Calculations on antiperovskite Ti3InN (+4.5% uniaxial strain along [001]) with r²SCAN (remark: doubtful) yield a strain energy of -4.245 meV atom⁻¹.

With rVV10, we obtain for Cu2Bi2O2SSe (#99) (+2.4% uniaxial strain along [001], other dimensions held) a strain energy of 2.801 meV atom⁻¹ and a uniaxial normal stress (compression negative) of 2.092 GPa.

With GGA-PBEsol, we obtain for CsK3AuCl3 (#221) (-1.5% biaxial strain in the (111) plane) a strain energy of 0.983 meV atom⁻¹ and an average in-plane stress (σxx + σyy)/2 (tensile > 0) of -0.300 GPa.

Calculations on 1T-HfSe2 (P-3m1) (-1% uniaxial strain along [0001]) with rev-vdW-DF2 yield a strain energy of 0.633 meV atom⁻¹ and a uniaxial normal stress (compression negative) of -0.429 GPa.

With r²SCAN, we obtain for ordered Sc0.5In0.5N (#129) (-1.5% biaxial strain in the (001) plane) a strain energy of 6.653 meV atom⁻¹ and an average in-plane stress (σxx + σyy)/2 (tensile > 0) of -5.826 GPa.

Calculations on magnesium selenate (MgSeO4) (#82) (+0.75% biaxial strain in the (001) plane) with SevenNet-l3i5+D3(BJ) (machine-learned potential) yield a strain energy of 0.066 meV atom⁻¹ and an average in-plane stress (σxx + σyy)/2 (tensile > 0) of 0.080 GPa.

Calculations on ordered In0.5Al0.5N (#26) (-0.8% biaxial strain in the (010) plane) with SevenNet-0 (machine-learned potential) yield a strain energy of 1.539 meV atom⁻¹ and an average in-plane stress (σxx + σyy)/2 (tensile > 0) of -2.361 GPa.

With GGA-PBEsol, we obtain for WO3 (Pbcn) (-0.5% uniaxial strain along [100]) (remark: doubtful: the cells may differ in a second way, such as a distortion that only some of them made, so their differences needn't come from the stated change) a strain energy of 0.874 meV atom⁻¹ and a uniaxial normal stress (compression negative) of 0.642 GPa.

With GGA-PBEsol, we obtain for HgZn2CdSSe3 (#8) (-0.75% biaxial strain in the (001) plane) a strain energy of 0.652 meV atom⁻¹ and an average in-plane stress (σxx + σyy)/2 (tensile > 0) of -0.575 GPa.

Calculations on Ge3Si2C (I-4m2) (-0.5% biaxial strain in the (001) plane) with PET-MAD-S 1.6 (machine-learned potential) yield a strain energy of 0.481 meV atom⁻¹ and an average in-plane stress (σxx + σyy)/2 (tensile > 0) of -0.859 GPa.

Calculations on Sb2ScAlO6 (#160) (+2.25% shear strain between [1-100] and [0001]) with r²SCAN yield a strain energy of 0.553 meV atom⁻¹ and a shear stress of 0.599 GPa.

With SCAN, we obtain for post-perovskite magnesium metagermanate (-2% biaxial strain in the (010) plane) a strain energy of 12.72 meV atom⁻¹ and an average in-plane stress (σxx + σyy)/2 (tensile > 0) of -10.91 GPa.

With DFT-LDA, we obtain for CuBS2 (#122) (-1% uniaxial strain along [110]) a strain energy of 0.952 meV atom⁻¹ and a uniaxial normal stress (compression negative) of -2.127 GPa.

Calculations on rock-salt cadmium sulfide (-1% biaxial strain in the (110) plane) with DFT-LDA yield a strain energy of 1.738 meV atom⁻¹ and an average in-plane stress (σxx + σyy)/2 (tensile > 0) of -1.464 GPa.

Calculations on GaAl6P4As3 (R3m) (-1% biaxial strain in the (11-20) plane) with GGA-PBEsol yield a strain energy of 2.201 meV atom⁻¹ and an average in-plane stress (σxx + σyy)/2 (tensile > 0) of -1.657 GPa.

Calculations on AgInSn2 (P4/mmm) (+6.75% shear strain between [100] and [001]) with r²SCAN (remark: doubtful) yield a strain energy of 1.504 meV atom⁻¹.

With GGA-PBEsol, we obtain for In4GaP2Sb3 (#160) (-1% biaxial strain in the (0001) plane) a strain energy of 2.007 meV atom⁻¹ and an average in-plane stress (σxx + σyy)/2 (tensile > 0) of -1.102 GPa.

Calculations on palmierite-type strontium orthovanadate (-1.5% biaxial strain in the (10-10) plane) with r²SCAN yield a strain energy of 3.746 meV atom⁻¹ and an average in-plane stress (σxx + σyy)/2 (tensile > 0) of -2.914 GPa.

With r2SCAN+D3(BJ)-ATM+SOC, we obtain for BaPdO3 (#186) (-1.2% uniaxial strain along [11-20]) a strain energy of 0.777 meV atom⁻¹ and a uniaxial normal stress (compression negative) of -1.410 GPa.

Calculations on Ba2SrCu3O6 (#12) (+1.6% biaxial strain in the (100) plane) with r²SCAN yield a strain energy of 5.281 meV atom⁻¹ and an average in-plane stress (σxx + σyy)/2 (tensile > 0) of 3.578 GPa.

Calculations on HfS3 (P21/m) (+1.8% shear strain between [100] and [010]) with rVV10 yield a strain energy of 0.711 meV atom⁻¹ and a shear stress of 0.603 GPa.

Calculations on Ag2BiAsO6 (#5) (+2.4% uniaxial strain along [100]) with HSE yield a strain energy of 3.770 meV atom⁻¹ and a uniaxial normal stress (compression negative) of 3.739 GPa.

Calculations on RbNaMgO2 (#15) (+3% biaxial strain in the (001) plane, other dimensions held) with r²SCAN yield a strain energy of 10.49 meV atom⁻¹ and an average in-plane stress (σxx + σyy)/2 (tensile > 0) of 3.259 GPa.

With DFT-LDA, we obtain for CsKSb2SSe3 (P1) (-2.25% biaxial strain in the (001) plane, other dimensions held) a strain energy of 3.369 meV atom⁻¹ and an average in-plane stress (σxx + σyy)/2 (tensile > 0) of -0.790 GPa.

With GGA-PBEsol, we obtain for Hg4ZnSe2Te3 (#160) (-3% biaxial strain in the (11-20) plane, other dimensions held) a strain energy of 19.07 meV atom⁻¹ and an average in-plane stress (σxx + σyy)/2 (tensile > 0) of -3.523 GPa.

With r²SCAN, we obtain for strontium hexafluorotitanate (SrTiF6) (#166) (-2.25% biaxial strain in the (0001) plane, other dimensions held) a strain energy of 7.710 meV atom⁻¹ and an average in-plane stress (σxx + σyy)/2 (tensile > 0) of -4.615 GPa.

With GGA-PBEsol, we obtain for Hg6ZnS2Se5 (#160) (+2.25% shear strain between [0001] and [1-100]) a strain energy of 0.584 meV atom⁻¹ and a shear stress of 0.309 GPa.

Calculations on antifluorite lithium oxide (+2.4% uniaxial strain along [110], other dimensions held) with DFT-LDA yield a strain energy of 2.111 meV atom⁻¹ and a uniaxial normal stress (compression negative) of 4.366 GPa.

With PET-OMat-S (machine-learned potential), we obtain for GaAl3N3As (#6) (+1.6% uniaxial strain along [100], other dimensions held) a strain energy of 2.792 meV atom⁻¹ and a uniaxial normal stress (compression negative) of 4.145 GPa.

Calculations on MgZrIrIn (#216) (-3% uniaxial strain along [110]) with r²SCAN yield a strain energy of 7.083 meV atom⁻¹ and a uniaxial normal stress (compression negative) of -4.107 GPa.

Calculations on zirconium germanate (ZrGeO4) (#88) (+3% biaxial strain in the (001) plane) with GGA-PBEsol yield a strain energy of 25.47 meV atom⁻¹ and an average in-plane stress (σxx + σyy)/2 (tensile > 0) of 12.54 GPa.

Calculations on Mg2ZnO3 (#139) (-1.2% uniaxial strain along [110]) with AM05 yield a strain energy of 1.052 meV atom⁻¹ and a uniaxial normal stress (compression negative) of -3.037 GPa.